Calculated properties

A surface O atom (bonded to 3 Al; accepting an H bond from O; 2.9 Å below the adsorbate-free surface's top heavy atom) beside intact adsorbed GaCl3 on a-Al₂O₃ with OH coverage of 7.2 nm⁻² (coverage = 0.90/nm2) was studied in PBEsol ΔSCF on r2SCAN+rVV10 geometries (remark: its lab check passed, but had no case like this; one small patch, and a learned potential made the glass; the surface is metastable, as it has a lower form; a bond of the surface opens), where its O 1s binding energy (referenced to the vacuum level of the adsorbate-free surface, calibrated to one measured line) equals 535.99 eV and its ΔE_B(O 1s) relative to the substrate line equals -0.06 eV.
An O atom (bonded to 3 Mo of the surface) of reacted N2O (split into N2 (on Mo) and O (on Mo)) on clean Mo(110) (coverage = 0.89/nm2) was studied in PBEsol ΔSCF on r2SCAN+rVV10 geometries (remark: other products may be lower), where its O 1s XPS peak position on a Fermi-referenced binding-energy scale calibrated with one measured line equals 530.49 eV.